crystal, space group, case, theory, remark, result
FeSi-type cobalt monosilicide, -, "J ∥ [001] on (110), single crystal, Fuchs-Sondheimer-type diffuse surfaces with p = 0", r2SCAN + a Boltzmann size-effect model, not checked against measurements; its bulk resistivity comes from a calculation that missed its lab check; leaves out conduction by topological surface states, "295 K resistivity of a square nanowire, 5 nm × 5 nm cross-section 359 μΩ·cm; 295 K resistivity of a square nanowire, 10 nm × 10 nm cross-section 232 μΩ·cm; 295 K resistivity of a square nanowire, 20 nm × 20 nm cross-section 159 μΩ·cm"
cubic titanium carbide, -, "grain-boundary-free, perfectly rough surfaces (p = 0), orientationally averaged", r2SCAN + a Boltzmann size-effect model, not checked against measurements; its bulk resistivity comes from a calculation that missed its lab check, "295 K resistivity of a square nanowire, 5 nm × 5 nm cross-section 58.4 μΩ·cm; 295 K resistivity of a square nanowire, 10 nm × 10 nm cross-section 35.1 μΩ·cm; 295 K resistivity of a square nanowire, 20 nm × 20 nm cross-section 23.1 μΩ·cm; 295 K resistivity of a square nanowire, 50 nm × 50 nm cross-section 15.9 μΩ·cm"
WAlB, Cmcm, "(101) top surface, current along [10-1], single crystal with fully diffuse surfaces", r2SCAN + a Boltzmann size-effect model, not checked against measurements; its bulk resistivity comes from a calculation that missed its lab check, "295 K resistivity of a square nanowire, 5 nm × 5 nm cross-section 42.7 μΩ·cm; 295 K resistivity of a square nanowire, 10 nm × 10 nm cross-section 29.6 μΩ·cm; 295 K resistivity of a square nanowire, 20 nm × 20 nm cross-section 22.6 μΩ·cm"
MoIr3, P63/mmc, "(11-20) surface orientation, in-plane transport direction orthogonal to [0001], no grain boundaries, purely diffuse surface scattering", r2SCAN + a Boltzmann size-effect model, not checked against measurements; its bulk resistivity comes from a calculation that missed its lab check, "295 K resistivity of a square nanowire, 5 nm × 5 nm cross-section 30.5 μΩ·cm; 295 K resistivity of a square nanowire, 10 nm × 10 nm cross-section 22.9 μΩ·cm; 295 K resistivity of a square nanowire, 20 nm × 20 nm cross-section 18.8 μΩ·cm"
TiSi2-type titanium digermanide, -, "top surface (110), transport within that plane at right angles to [1-10], monocrystalline, completely diffuse boundary scattering, a shortest and c longest lattice parameter", r2SCAN + a Boltzmann size-effect model, not checked against measurements; its bulk resistivity comes from a calculation that missed its lab check, "295 K resistivity of a square nanowire, 5 nm × 5 nm cross-section 42.0 μΩ·cm; 295 K resistivity of a square nanowire, 10 nm × 10 nm cross-section 27.5 μΩ·cm; 295 K resistivity of a square nanowire, 20 nm × 20 nm cross-section 20.2 μΩ·cm"
α-Al3Y, -, "grain-boundary-free, perfectly rough surfaces (p = 0), orientationally averaged", r2SCAN with spin–orbit coupling + a Boltzmann size-effect model, not checked against measurements; its bulk resistivity comes from a calculation that missed its lab check, "295 K resistivity of a square nanowire, 5 nm × 5 nm cross-section 62.2 μΩ·cm; 295 K resistivity of a square nanowire, 10 nm × 10 nm cross-section 40.1 μΩ·cm; 295 K resistivity of a square nanowire, 20 nm × 20 nm cross-section 28.8 μΩ·cm; 295 K resistivity of a square nanowire, 50 nm × 50 nm cross-section 22.2 μΩ·cm"
anti-post-perovskite V3PN, -, "(110) surface orientation, in-plane transport direction orthogonal to [1-10], no grain boundaries, purely diffuse surface scattering", r2SCAN + a Boltzmann size-effect model, not checked against measurements; its bulk resistivity comes from a calculation that missed its lab check; the mean free path is too short for Boltzmann transport to be reliable, "295 K resistivity of a square nanowire, 5 nm × 5 nm cross-section 65.9 μΩ·cm; 295 K resistivity of a square nanowire, 10 nm × 10 nm cross-section 58.5 μΩ·cm; 295 K resistivity of a square nanowire, 20 nm × 20 nm cross-section 55.0 μΩ·cm"
Al3Ni, Pnma, "grain-boundary-free, perfectly rough surfaces (p = 0), orientationally averaged", PBEsol + a Boltzmann size-effect model, not checked against measurements; its bulk resistivity comes from a calculation that missed its lab check, "295 K resistivity of a square nanowire, 5 nm × 5 nm cross-section 44.1 μΩ·cm; 295 K resistivity of a square nanowire, 10 nm × 10 nm cross-section 28.5 μΩ·cm; 295 K resistivity of a square nanowire, 20 nm × 20 nm cross-section 20.4 μΩ·cm; 295 K resistivity of a square nanowire, 50 nm × 50 nm cross-section 15.6 μΩ·cm"
B20 RhSi, P213, "(111) top surface, current along [10-1], single crystal with fully diffuse surfaces", r2SCAN + a Boltzmann size-effect model, not checked against measurements; its bulk resistivity comes from a calculation that missed its lab check; leaves out conduction by topological surface states, "295 K resistivity of a square nanowire, 5 nm × 5 nm cross-section 232 μΩ·cm; 295 K resistivity of a square nanowire, 10 nm × 10 nm cross-section 150 μΩ·cm; 295 K resistivity of a square nanowire, 20 nm × 20 nm cross-section 107 μΩ·cm"
PtPb, P63/mmc, "(11-20) surface orientation, in-plane transport direction orthogonal to [0001], no grain boundaries, purely diffuse surface scattering", r2SCAN + a Boltzmann size-effect model, not checked against measurements; its bulk resistivity comes from a calculation that missed its lab check, "295 K resistivity of a square nanowire, 5 nm × 5 nm cross-section 30.7 μΩ·cm; 295 K resistivity of a square nanowire, 10 nm × 10 nm cross-section 22.1 μΩ·cm; 295 K resistivity of a square nanowire, 20 nm × 20 nm cross-section 17.7 μΩ·cm"
4H-silver, -, "(11-20) surface orientation, in-plane transport direction orthogonal to [1-100], no grain boundaries, purely diffuse surface scattering", r2SCAN + a Boltzmann size-effect model, not checked against measurements, "295 K resistivity of a square nanowire, 5 nm × 5 nm cross-section 24.1 μΩ·cm; 295 K resistivity of a square nanowire, 10 nm × 10 nm cross-section 12.8 μΩ·cm; 295 K resistivity of a square nanowire, 20 nm × 20 nm cross-section 7.13 μΩ·cm"
MgIn, P4/mmm, "(100) top surface, current in that plane and perpendicular to [010], single crystal with fully diffuse surfaces", r2SCAN + a Boltzmann size-effect model, not checked against measurements; its bulk resistivity comes from a calculation that missed its lab check, "295 K resistivity of a square nanowire, 5 nm × 5 nm cross-section 24.9 μΩ·cm; 295 K resistivity of a square nanowire, 10 nm × 10 nm cross-section 15.1 μΩ·cm; 295 K resistivity of a square nanowire, 20 nm × 20 nm cross-section 10.3 μΩ·cm"